HSE12 predicts that LaTa3O9 (Pnma) has a theoretical E_g (direct) of 4.719 eV.
rMS-RPBEl gives monoclinic intermetallic Cd₂InSn (P2₁/m) (lattice fixed to that of Ag₂InSn) a D(E) averaged from about 0.4 eV below to about 0.4 eV above E_F of 0.370 states/eV per atom.
vdW-DF2 predicts that Ir2Ni (P-3m1) (+1.5% biaxial strain in the (11-20) plane, other dimensions held) has a D(E) averaged from about 0.2 eV below to about 0.2 eV above E_F of 1.364 states/eV per atom and an avg. Fermi velocity v_F of 3.810 10⁵ m/s.
HISS predicts that tetragonal Hf₅Fe₄Ge (hafnium iron germanide) (P4/mmm) has a D(E) averaged from about 0.2 eV below to about 0.2 eV above E_F of 0.281 states/eV per atom.
HSE06+D3(BJ) gives monoclinic Ge₆H₂₂N₂O₆P₂ (P2₁/c) (remark: doubtful: it includes the strain energy of another functional's geometry) an E_form of -0.50 eV/atom.
rev-vdW-DF2 predicts that TiCo4Pt (F-43m) has a D(E) averaged from about 0.2 eV below to about 0.2 eV above E_F of 1.545 states/eV per atom, a DOS spin polarization near E_F of -71.60 % and a maximum atom-resolved spin moment of 1.429 μ_B.
MACE-MPA-0 (machine-learned potential) predicts that hexagonal BaAs (barium arsenide) (P6₃/mmc) has a bulk modulus K of 41 GPa.
rev-vdW-DF2 predicts that monoclinic Sn₂MoS₄Se₂ (C2/m) has a magnetic moment per atom of 0.10 μB/atom.
TPSS predicts that VNbO4 (P-4m2) has a D(E) averaged from about 0.2 eV below to about 0.2 eV above E_F of 0.168 states/eV per atom, a DOS spin polarization near E_F of 73.84 % and a maximum atom-resolved spin moment of 1.749 μ_B.
DFT-r2SCAN gives rhombohedral V₆C₃N (R3) (lattice fixed to that of Ta₆C₃N) a D(E) averaged from about 0.2 eV below to about 0.2 eV above E_F of 0.834 states/eV per atom.
PBEsol+D3 predicts that monoclinic C₂H₈FN₄O₄P (Cc) has an electron effective mass of 3.78 mₑ.
DFT-PBEsol predicts that monoclinic intermetallic Cr₃Pt₇ (C2/m) has a V/N of 14.3 Å^3/atom.